DFT results

formula; space group; case; method; result
FrNa₂Bi; -; thin (010)-oriented layer, film thickness ~8 Å, plane indexed on the ordered lattice, K replacing the outermost Na atoms; DFT-PBEsol; ionization energy 1.97 eV
SrPdTe; I4₁md, #109; (110) surface plane, 9.4 Å thick film; r2SCAN+rVV10; ionization energy 3.80 eV
Mg₃Au₂In; P4/mmm, #123; (101) surface plane, 9.5 Å thick film; DFT (r2SCAN); γ_surf 0.93 J m-2
Ca₂IrCuN; P4/mmm, #123; point defect Sn_Ir, 1-in-6 replacement; DFT-PBEsol; electronic DOS in a window of about ±0.4 eV centered on the Fermi energy 0.352 states/eV per atom